| Compound | Symmetry | Theory | Magnetic moment [μB/atom] |
|---|---|---|---|
| Tl2PdSnSe4 | I4/mcm | r²SCAN | 0.00 |
| cubic ZnWO4 | F-43m, cubic | HSE | 0.00 |